{"compound": "Gd2Si2O7", "space_group": "C2/m", "method": "GGA-PBEsol", "lowest zone-centre optic mode frequency (negative when imaginary) [cm^-1]": 75.62}
{"compound": "InKSe2", "space_group": "P-3m1, no. 164", "method": "optB88-vdW", "lowest zone-centre optic mode frequency (negative when imaginary) [cm^-1]": 86.14}
{"compound": "Ti3VC4", "space_group": "I4/mmm, no. 139", "method": "HSE", "lowest zone-centre optic mode frequency (negative when imaginary) [cm^-1]": 256.4}
{"compound": "Ga3SbTe2", "space_group": "P-3m1", "method": "PET-OMat-S (machine-learned potential)", "lowest zone-centre optic mode frequency (negative when imaginary) [cm^-1]": 46.22}